Computed values

RbCs2K2F5 [C2/m] by DFT (PBEsol) => highest Γ-point phonon frequency of the simulation cell 243.8 cm⁻¹, ΔE_mix vs. C2/m RbK4F5 and C2/m RbCs4F5 14.31 meV/atom
KLu2NbO6 [C2/m] by HSE06 hybrid DFT => mean atomic volume 13.5 Å3/atom
Ga2SiS [I-42d] by DFT (PBEsol) => C33 103.6 GPa, C44 45.51 GPa, νH 0.280, longitudinal acoustic velocity (polycrystalline average) 5.522 km s⁻¹, aggregate shear-wave velocity VS 3.055 km s⁻¹, elastic Debye temperature θD 363.1 K
Pt2Pd2Zn [C2/m] by r2SCAN meta-GGA => mean atomic volume 14.8 Å3/atom
Cs2Cd2SnTe4 [C2/m], under uniaxial strain of -1% in the [100] direction by r2SCAN meta-GGA => mean atomic volume 38.7 Å3/atom
Pt4Ag [I4/m], in the unit cell of Pt4Cu by r2SCAN meta-GGA (remark: without LO-TO splitting) => highest phonon wavenumber at q = 0 (without LO–TO splitting) 219 cm⁻¹
Sr2LaFeO6 [Fm-3m] by HSEsol (remark: not the ground state) => computed energy band gap 2.45 eV
MoN [P63/mmc], -1.2% biaxial strain in the (11-20) plane by SevenNet-0 (machine-learned potential) => strain-induced change in total energy 4.839 meV/atom, average in-plane stress (σxx + σyy)/2 (tensile > 0) -6.322 GPa